Calculated properties

Task: estimate the PBEsol on HSE06 geometries result for the Ga–Cl complex (GaAl–ClO) in α-Al$_2$O$_3$ [R$\bar{3}$c] (q = 0, S = 1/2, approximately C1 symmetry) (remark: this charge is never the stable one).
Answer: N↑ − N↓ summed over all Al atoms 0.04 electrons, N↑ − N↓ summed over all Cl atoms 0.05 electrons, N↑ − N↓ summed over all Ga atoms 0.41 electrons and N↑ − N↓ summed over all O atoms 0.50 electrons

Task: estimate the LAK ΔSCF on r²SCAN geometries result for an In atom (neighbours O at 2.05, 2.08, 2.15, 2.43 and 2.45 Å; H at 1.90 Å; nearest metal In at 3.13 Å; 1.9 Å from the defect) at an O vacancy holding one H (charge +1; as H on metal; the missing O was bonded to 4 In; nearest metals In at 2.0 Å, In at 2.3 Å, In at 2.5 Å, In at 2.9 Å and Zn at 3.4 Å) in a-InZnO (In:Zn = 5:1) (remark: not checked against measurements; a learned potential made the glass; without the cell's charged background, about 0.2 eV higher per unit of positive charge).
Answer: E$_B$(In 3d) − ⟨E$_B$(In 3d, defect-free film)⟩ -0.12 eV

Task: estimate the DD-PBE0 on HSE06 geometries result for Y replacing Sn (YSn) in tetragonal rutile SnO$_2$ (charge +1, S = 1, approximately C2v symmetry).
Answer: N↑ − N↓ summed over all O atoms 2.04 electrons, N↑ − N↓ summed over all Sn atoms -0.03 electrons and N↑ − N↓ summed over all Y atoms -0.01 electrons

Q: What does optB88-vdW//rev-vdW-DF2 give for the reaction SiH(CH3)3* → SiH(CH3)2* + CH3* on Mo(110) precovered with 10.7 F per nm² (1.12 nm² cell) (remark: the same calculation in rev-vdW-DF2 missed its lab check on clean surfaces' barriers; the layer rearranges into a higher form than its reference, and a lower one may exist; the layer has a lower arrangement that the search missed; only an estimate, as no saddle converged)?
A: The reaction barrier measured from the adsorbed reactant is 1.59 eV.

Q: What does r²SCAN on HSE06 geometries give for Mo on Ge's site in rutile GeO2 [P42/mnm] (charge +1, spin 1/2, about D2h symmetry, nucleus: O with 3 Ge at 1.88 to 1.92 Å, 3.45 Å from the atom with the most spin, mean of 4 alike)?
A: The ¹⁷O NQCC is 7.95 MHz and the integrated spin magnetization in the atom's Voronoi volume is 0.006 electrons.

Task: estimate the r²SCAN+rVV10 result for a RuAl(110)/Pca2_1-Hf$_{0.5}$Zr$_{0.5}$O$_2$(001)/RuAl(110) heterostructure under short-circuit boundary conditions (8 cation planes thick, ordered alloy, CsCl-type RuAl strained to fit the film, abrupt single-domain model, polarization counted from cubic fluorite, with 1/2 O added for each outermost cation at its top interface, polarized toward the top interface, at the interface that the polarization points away from) (remark: not checked against measurements).
Answer: areal number density of film Zr to electrode Al contacts 2.5 per nm², length of the shortest contact between zirconium in the film and aluminum in the electrode 2.95 Å, mean interfacial bond length between film Zr and electrode Al 2.98 Å, areal number density of film Hf to electrode Al contacts 5.0 per nm², length of the shortest contact between hafnium in the film and aluminum in the electrode 3.07 Å and mean interfacial bond length between film Hf and electrode Al 3.23 Å

Task: estimate the PBE0-D3(BJ)/SMD//B3LYP-D4 with 12 explicit outer waters result for the aqueous equilibrium [Ge(OH)5]⁻ + C6H6O3 ⇌ [Ge(C6H5O3)(OH)4]⁻ + H2O (ligand, in any protonation state: maltolate) (remark: not checked against measurements, and ωB97M-V/SMD's mean absolute error on binding constants is 2.5 log units).
Answer: log K at 25 °C 8.2

Task: estimate the r²SCAN on HSE06 geometries result for Zn replacing Y (ZnY) in cubic Y$_2$O$_3$ (charge -2, spin 1/2, on the Y site with 6 O at a mean 2.28 Å, about C1 symmetry, nucleus: Zn with 3 O at 2.00 to 2.07 Å, part of the defect and with the most spin) (remark: this charge is never the stable one; the isotropic part lacks core polarization).
Answer: a$_{iso}$(⁶⁷Zn) 326 MHz and axial hyperfine parameter b(⁶⁷Zn) (where A∥ = a + 2b) 12.3 MHz

Q: What does LC-ωPBE-D3(BJ)/SMD//B3LYP-D4 give for Si-H bond oxidation by H$_2$O$_2$ in water (SiGeSn cluster model Si(SiH$_3$)(SnH$_3$)(OH)-H) (single-step oxidation in 1 M etchant, 3 extra water molecules treated explicitly) (remark: this method missed its lab check; a lower path may exist)?
A: The effective activation Gibbs energy at 25 °C (maximum rise above the lowest preceding minimum, reactants included) is 155.3 kJ mol⁻¹ and the log10 of the pseudo-first-order Eyring rate constant per bond in s⁻¹ at 25 °C and 1 mol/L etchant is -14.4.

Q: What does PBE0-D3(BJ) on r²SCAN+rVV10 geometries give for the reaction Ta-N + H2 → Ta-H + H-N of one molecule with one Ta-N bond in amorphous phase of Ta$_3$N$_5$ (a single typical 2.18 Å bond between the attacked Ta (bound to 6 N) and the leaving N (bound to 3 Ta, angles to the bond 92° and 95°)) (remark: a learned potential made the glass)?
A: The computed electronic gap of the cell at k = 0 before the gas molecule enters is 3.05 eV and the computed reactant-state energy gap of the cell at the Gamma point (molecule alongside) is 3.05 eV.

Task: estimate the DD-r²SCAN result for the W interstitial (W$_{i}$) in monoclinic HfO$_2$ [P2$_1$/c] (net spin moment: 0 μB for charge +4, 1 μB for charge +3) (remark: the spin is unsure; a lower electronic state was found; an unsure charge correction; the host also self-traps holes; such values missed their lab check).
Answer: emission bandwidth at 0 K for hole capture by a center of charge +3 0.51 eV

Q: What does DD-RSH-CAM give for Ir on In's site in InAl3P4 [P-43m] (an ordered alloy) (remark: spin-orbit coupling matters here, and is left out; less sure for a partly filled d or f shell; a charge may not be stable)?
A: The (-/2-) level relative to the valence band maximum is 2.52 eV and the (-/2-) level's depth below the conduction band minimum is 0.03 eV.

Task: estimate the optB88-vdW//rev-vdW-DF2 result for the reaction AlH(Cp)* → AlH* + (Cp)* on Al-terminated D023-ZrAl3(110) (remark: the same calculation in rev-vdW-DF2 missed its lab check).
Answer: reaction barrier measured from the adsorbed reactant 0.46 eV

Task: estimate the LAK on r²SCAN geometries result for an In atom (bonded to 6 O; 2.71 Å from the defect) at interstitial H (charge +1; as a hydroxyl; nearest metals In at 2.7 Å, In at 2.7 Å, In at 2.7 Å, In at 3.2 Å and In at 3.2 Å) in amorphous In-Ga-Zn oxide (In:Ga:Zn = 10:1:1) (remark: such values missed their lab check, which had only other elements; a learned potential made the glass; the structure isn't a minimum in HSE06).
Answer: ¹¹⁵In quadrupole coupling C_Q (eQV_zz/h) -221 MHz

Q: What does rev-vdW-DF2 give for the dissociation of AlH(hfac)* into AlH* and hfac* on Cu(111) (hfac: hexafluoroacetylacetonate) (remark: a much lower path may exist)?
A: The stretched Al-O bond length in the TS geometry (bond breaking) is 4.12 Å, the magnitude of the imaginary frequency at the transition state in the rigid-slab approximation is 41 1/cm, the net adsorbate charge at the transition state from Bader analysis is -0.27 e and the E$_{ZPE}$(TS) − E$_{ZPE}$(IS) is -0.11 eV.

Q: What does r2SCAN meta-GGA give for an O atom (bonded to 3 Ga; 3.99 Å from the defect) at an O vacancy (charge 0; the missing O was bonded to 3 Ga; nearest metals Ga at 1.3 Å, Ga at 1.8 Å, Ga at 2.9 Å, Zn at 3.4 Å and Ga at 3.5 Å) in amorphous Ga-Zn oxide (Ga:Zn = 2:1) (remark: not checked against measurements; a learned potential made the glass; includes a lasting rearrangement of the glass; with the core hole its sign may differ)?
A: The O 1s binding energy shift without final-state effects, relative to the O average in the defect-free film is 0.24 eV and the initial-state O 1s core-level binding energy shift relative to the same atom in the defect-free structure is 0.03 eV.